Computed values

| formula | symmetry | system | functional | remark | result | experiment |
|---|---|---|---|---|---|---|
| gas-phase reaction PCl2Br → PCl2 + Br | - | - | a collision-limit estimate on ωB97M(2)//PBE0-D3(BJ) | not checked against measurements | upper-bound log10 k(p→∞) at 200 °C, with k in s⁻¹ -11.8; upper-bound log10 k(p→∞) at 300 °C, with k in s⁻¹ -6.9; upper-bound log10 k(p→∞) at 400 °C, with k in s⁻¹ -3.4 | - |
| AlEt3 adsorbed on TiN(111), with a full layer of O in the places of the next N, and H on one O in three | - | 1.08 intact molecules per nm² | rev-vdW-DF2 | an idealized termination | closest bonding distance of adsorbate Al to surface O 1.94 Å | - |
| polar orthorhombic (Pca21) HfO2 with 25% Zr on the cation sites, the dopants filling adjacent cation planes in turn, normal to the a axis | - | unstrained Hf24Zr8O64 supercell | r²SCAN | - | mean static relative permittivity at constant strain 22.6; static dielectric constant along the long a axis at fixed strain 19.8; clamped static relative permittivity along b 24.7; static dielectric constant along the polar c axis at fixed strain 23.2 | - |
| bixbyite In2O3 | Ia-3 | Sc on In's site, charge +1, spin 1/2, on the In site with 6 O at a mean 2.19 Å, about C1 symmetry, nucleus: Sc with 6 O at 2.06 to 2.21 Å, part of the defect, 2.19 Å from the atom with the most spin | PBEsol on HSE06 geometries | - | spin-up minus spin-down electron count in the atom's Voronoi cell -0.009 electrons | - |
| gas-phase reaction HfCpCl3 + Si(NH2)3 → HfCpCl2 + SiCl(NH2)3 | - | second reactant: a molecular model of a K centre, which is a threefold Si with an unpaired electron; surface modeled: silicon nitride | transition-state theory with Eckart tunneling on ωB97M-V//ωB97X-D3(BJ) | not checked against measurements; another of the model's groups binds in the highest saddle, which may lie too low; a far lower saddle may exist; overstated, as the saddle lies below the reactants; strong spin-orbit coupling is left out | base-10 logarithm of the high-pressure-limit probability of reaction per collision at 100 °C -5.8; base-10 logarithm of the high-pressure-limit probability of reaction per collision at 200 °C -6.2; base-10 logarithm of the high-pressure-limit probability of reaction per collision at 300 °C -6.5; base-10 logarithm of the high-pressure-limit probability of reaction per collision at 400 °C -6.7 | - |
| bare Mo(110) surface | - | reaction EtI → I* + C2H5* (EtI = iodoethane), lateral cell area 1.12 nm², under 10 Pa of gas | transition-state theory on r²SCAN+rVV10 | this method missed its lab check on sticking probabilities; a lower path may exist; with estimated vibrations | Arrhenius activation energy referenced to the adsorbed state at 250 °C 0.05 eV; log10 of the first-order pre-exponential factor for reaction of the adsorbed species in s⁻¹ at 250 °C 11.9; decadic logarithm of the rate coefficient in s⁻¹ for reaction out of the adsorbed state at 250 °C 11.4; log10 of the backward rate constant (s⁻¹) at 250 °C -9.0; log10 of the reactive sticking probability at 250 °C 0.0 | - |
| solid C4H9F3Si (SMILES C[Si](C)(C)C(F)(F)F) | - | molecular crystal, space group P21/m, 2 formula units per primitive cell | rev-vdW-DF2 | this method missed its lab check on differences between like compounds; melting and decomposition are ignored; this functional's sublimation energies depend on the pseudopotentials | log10 VP (Pa, -100 °C) -1.4; log10 VP (Pa, -50 °C) 2.1; log10 VP (Pa, 0 °C) 4.3; log10 VP (Pa, 25 °C) 5.1; temperature giving 1 Torr saturation vapor pressure over the solid 223 K | - |
| gas-phase reaction Hf(NMe2)3(OMe) → Hf(NMe2)2(OMe) + NMe2 | - | - | PBE0-D3(BJ) | not checked against measurements | bond dissociation energy at 298 K (as an enthalpy) 369.7 kJ/mol; entropy of reaction at 298 K and 1 bar 198 J/(mol K) | - |
| gas-phase reaction Hf(CH3O)(MeCp)2(CH3) + SiH3OH → Hf(OSiH3)(CH3O)(MeCp)(CH3) + MeCpH | - | second reactant: a molecular model of a lone silanol, in its smallest model; surface modeled: silica; MeCpH: 1-methylcyclopentadiene | r²SCAN-D4//ωB97X-D3(BJ) | not checked against measurements | enthalpy of reaction at 298 K -29.4 kJ/mol | - |
| NH2/H-terminated AlN(10-10), with one NH2 per surface Al and one H per surface N | - | reaction N-AlMe2* + NH3 → N-AlMe(NH2)* + CH4 (co-reactant's ligand exchange; following N-H* + AlMe3 → N-AlMe2* + CH4; the grafted Al is bonded to one N and one NH2 of the surface), 0.93 nm² supercell | transition-state theory on r²SCAN+rVV10 | this method missed its lab check on barriers; a higher saddle may lie on the way | lg(r/s⁻¹) per free surface site, gas → TS, 1 Torr, 100 °C -12.5; lg(r/s⁻¹) per free surface site, gas → TS, 1 Torr, 200 °C -9.2; lg(r/s⁻¹) per free surface site, gas → TS, 1 Torr, 300 °C -7.0; lg(r/s⁻¹) per free surface site, gas → TS, 1 Torr, 400 °C -5.5; log10[k(100 °C)/s⁻¹], starting from the adsorbed state -7.1; log10[k(200 °C)/s⁻¹], starting from the adsorbed state -2.9 | - |
| a-In-Ga-O (cation ratio In:Ga = 1:1) | - | In atom (bonded to 6 O; 3.20 Å from the defect) at an O vacancy (charge +2; the missing O was bonded to 1 In and 2 Ga; nearest metals Ga at 1.8 Å, In at 2.3 Å, Ga at 2.7 Å, Ga at 2.8 Å and In at 3.2 Å) | r²SCAN | not checked against measurements; a learned potential made the glass; includes a lasting rearrangement of the glass; without the cell's charged background, about 0.2 eV higher per unit of positive charge; with the core hole its sign may differ | initial-state chemical shift of the In 1s binding energy from its mean in the defect-free film -0.26 eV; initial-state ΔBE(In 1s) vs. the same atom without the defect -0.18 eV | - |
| gaseous SiH2(NEt2) | - | name: (diethylamido)dihydridosilicon | CCSD(T)//ωB97X-D3(BJ) | not checked against measurements | vertical ionization energy 6.78 eV; adiabatic ionization potential 6.08 eV; electron affinity (vertical) 0.37 eV; adiabatic electron affinity E_ea 1.14 eV; first VDE of the corresponding monoanion 1.94 eV | - |
| the gas-phase reaction Zr(NMe2)4(NCMe) → Zr(NMe2)4 + MeCN | - | NCMe: acetonitrile | r²SCAN-D4//PBE0-D3(BJ) | not checked against measurements | bond dissociation energy at 298 K (as an enthalpy) 27.9 kJ/mol | - |
| OH-terminated amorphous Al2O3 (7.2 OH nm⁻²) | - | reaction MoCl5 → MoCl4* + Cl* at a full inhibitor layer of methanesulfonic acid (bound by MeSO3H + OH* → CH3SO3* + H2O; 3.6 per nm²), less one molecule per cell,, surface cell area 1.11 nm² | rev-vdW-DF2//r²SCAN+rVV10 | not checked against measurements; one patch of a glass that a learned potential made; the slab has a lower form | reaction energy from the separated reactants to the adsorbed products -1.25 eV | - |
| alpha-AlF3 | R-3c | Sb on Al's site | HSE06 | - | nearest-neighbor Sb-F distance (charge state -2) 2.02 Å; Sb off-site displacement, q = -2 0.91 Å; nearest-neighbor Sb-F distance (charge state -3) 2.04 Å; Sb off-site displacement, q = -3 1.23 Å | - |
| Si-substituted Al0.75Sc0.25N in the rocksalt structure (cation-site occupancy: 12.5% Si, 4.17% compensating vacancies) | - | stress-free, Al28Sc12Si6N48 SQS supercell, one configuration | r²SCAN+rVV10 | not checked against measurements | lattice parameter a 4.158 Å | - |
| V_Al on the Ca-terminated C15 Al2Ca(111) surface | - | lowest-energy surface reconstruction found within the (1×1) cell | PBEsol + transition-state theory with r²SCAN vibrations | the same calculation in r2SCAN missed its lab check on pure metals' adatoms; this form of the face wouldn't be stable in equilibrium | log10 of the single-defect diffusivity in cm² s⁻¹ at 300 °C -20.2; log10 surface mass diffusivity δD [cm³/s], stoichiometric crystal, 100 °C -54.6; log10 surface mass diffusivity δD [cm³/s], stoichiometric crystal, 300 °C -37.7; log10 surface mass diffusivity δD [cm³/s], stoichiometric crystal, 400 °C -33.0 | - |
| amorphous InGaZnO4 with 6.9 OH per nm² | - | tetrakis(dimethylamido)hafnium adsorbed, 1.16 nm² cell | HSE06-D3(BJ)//r²SCAN+rVV10 | not checked against measurements; a lower, reacted state exists; one patch of a glass that a learned potential made; the slab has a lower form | molecular adsorption energy, E(surface + molecule) − E(surface) − E(molecule) -2.73 eV | - |
| a free-standing (011) film of 8 cation layers cut from polar orthorhombic (Pca21) ZrO2 | - | polar axis c, in-plane lattice relaxed, with areas as cut, bare, faces named by its polarization as cut | r²SCAN+rVV10 | not checked against measurements; the film left that phase as it relaxed, and what it became depends on the search | ⟨q_Bader⟩ of cations in cation layer 7 (numbered from the surface that P points to) 2.64 e; ⟨q_Bader⟩ of cations in cation layer 8 (numbered from the surface that P points to) 2.62 e | - |
| 4-layer stack of InSe in AbbA BccB CbbC BccB stacking | - | site letters run upward through the stack, cations lowercase and anions uppercase | LDA | not checked against measurements | vdW gap d_vdW between layers 1 and 2 from the bottom (atomic plane to atomic plane) 2.871 Å; vdW gap d_vdW between layers 2 and 3 from the bottom (atomic plane to atomic plane) 2.949 Å; vdW gap d_vdW between layers 3 and 4 from the bottom (atomic plane to atomic plane) 2.949 Å | - |
| gas-phase reaction Si(OH)(OtBu)3 + HF → SiF(OH)(OtBu)2 + tBuOH | - | - | ωB97M(2)//PBE0-D3(BJ) | not checked against measurements; the barrier from the reactants' complex may be much higher | apparent enthalpy barrier of the single step at 298 K, relative to infinitely separated reactants 54.4 kJ/mol | - |
| 8-formula-unit anatase TiO2 cell containing 2 Y_Ti and 2 Cl_O | - | most stable ordering identified (P-1), optimized at zero stress, undistorted anatase axes labeled so that a ≤ b | PBEsol | not checked against measurements; functionals give different forms of the anatase cell | lattice parameter a 3.849 Å; b-axis lattice constant 3.931 Å; cell parameter along the c axis 10.627 Å; volume per f.u. 39.73 Å^3; max(abs(α − 90°), abs(β − 90°), abs(γ − 90°)) 6.4 ° | - |
| wurtzite Al0.75Sc0.25N with B on 8.33% of the cation sites | - | stress-free, one quasi-random Al32Sc12B4N48 cell | r²SCAN+rVV10 | - | mean Born effective charge of Al, ⊥ c 2.62 e; average Born effective charge of Al along the c axis 2.76 e; mean Born effective charge of B, ⊥ c 2.18 e; average Born effective charge of B along the c axis 2.66 e; mean Born effective charge of Sc, ⊥ c 3.05 e; average Born effective charge of Sc along the c axis 3.25 e | - |
| 3-atom manganese nucleus on α-cristobalite SiO2(101) bearing 4.9 single (non-geminal) silanols per nm² | - | unreacted adsorbed state | r²SCAN+rVV10 | this method missed its lab check; rests on an intact structure that is metastable against reacting with the surface | energy of the heaped or upright form less the flat-lying form 0.18 eV | - |
| OH-terminated amorphous TiO2 (4.1 OH nm⁻²) | - | reaction OH* + BuSH → SBu* + H2O (BuSH = butanethiol), lateral cell area 1.46 nm², under 10 Pa of gas | transition-state theory on rev-vdW-DF2//r²SCAN+rVV10 | this method missed its lab check on sticking probabilities; one patch of a glass that a learned potential made | common logarithm of the net per-site reaction rate in s⁻¹ at 150 °C, competition from other reactions ignored 1.3; common logarithm of the net per-site reaction rate in s⁻¹ at 250 °C, competition from other reactions ignored 1.5; common logarithm of the net per-site reaction rate in s⁻¹ at 350 °C, competition from other reactions ignored 1.5; common logarithm of the net per-site reaction rate in s⁻¹ at 450 °C, competition from other reactions ignored 1.5 | - |
| amorphous mixed oxide of indium, gallium and zinc in the atomic proportions 1:1:2 | - | O atom (bonded to 1 In, 1 Ga and 2 Zn at 1.86 to 2.31 Å), defect-free quenched configuration #5 | HSE06 on r²SCAN geometries | such values missed their lab check; a learned potential made the glass | ¹⁷O NMR quadrupolar coupling parameter C_Q 3.43 MHz | - |
| GaAs (space group F-43m) doped with 6.9×10²⁰ cm⁻³ Ge occupying 3.12% of the Ga sublattice | - | neutral dopants arranged periodically, fixed undoped r2SCAN cell, without spin-orbit interaction | HSE06 on r²SCAN geometries | this method missed its lab check | optical band gap widening of the undoped host with the same number of electrons in the rigid-band model 0.795 eV; optical effective mass m*_opt from rigidly filling the undoped host's conduction band with as many electrons 0.196 mₑ; unscreened Drude plasma frequency of the pure host with equivalent rigid-band electron doping 2.20 eV | - |
| hydroxylated wurtzite ZnO(0001), with 5.6 bridging OH per nm² | - | surface Zn atom (bonded to 3 O, and to O of the adsorbate; 1.3 Å below the adsorbate-free surface's top heavy atom) beside reacted acetic acid (split into C2H3O2 (on Zn) and H (on O)), coverage 0.92 per nm² | HSE06 ΔSCF on r²SCAN+rVV10 geometries | the slab has an unscreened polarization field; the slab's own field lowers the top's lines by roughly 0.2 eV against the substrate's; its calibration, in a metal, may not carry over; other products may be lower | zinc 2p3/2 ionisation energy referred to the adsorbate-free surface's vacuum level after calibration against a single measured line 1024.23 eV | - |
| cubic diamond (C) | - | Mg_C–H_i complex, in the q = -1 charge state | r²SCAN | such values missed their lab check | initial-state C 1s core-level shift ΔE_B with respect to the perfect crystal for the atom at 1.7 Å from the defect centre -3.72 eV; initial-state C 1s core-level shift ΔE_B with respect to the perfect crystal for the atom at 1.8 Å from the defect centre -1.77 eV; mean initial-state C 1s binding energy shift of 2 atoms at 1.9 Å from the defect centre, relative to the pristine crystal -3.96 eV; initial-state C 1s core-level shift ΔE_B with respect to the perfect crystal for the atom at 2.5 Å from the defect centre -0.46 eV; initial-state C 1s binding-energy shift from the perfect crystal (mean over 2 atoms 2.6 Å from the defect's centre, the 4th highest in value of 4 sorts there) -1.06 eV; initial-state C 1s core-level binding-energy shift relative to the perfect crystal, averaged over 2 atoms 2.6 Å from the defect center (3rd highest value among 4 site types at that distance) -0.80 eV | - |
| a rearranged form of bare β-Si3N4(0001), after replacing 0.7 N per nm² by 3 F each | - | 1.50 nm² cell | r²SCAN+rVV10 | a rebuilt layer, which a real surface needn't reach; from a provisional projection | ICOHP_avg,before of retained Si–N back bonds for surface Si that ends up bonded to 1 added F -7.76 eV; mean ICOHP of the intact Si–N back bonds after modification, for surface Si bonded to 1 added F -8.07 eV | - |
| SiO2 on Si(001) under 1.5% biaxial compression | - | O atom (bonded to 2 Si at 1.62 Å with an angle of 158°; 5.6 Å into the amorphous SiO2 from the interface) in a stack | HSE06 | one small model of the interface | q_IAO(O) in the ground state -0.92 e | - |
| Ru | P63/mmc | (10-15) surface, outer planes as cut: Ru/Ru/Ru/Ru at depths of 0.0/0.7/0.8/1.5 Å | RPBE//rev-vdW-DF2 | not checked against measurements | workfunction 4.43 eV | Ru (hcp, P63/mmc): work function 4.52 eV (photoelectric) |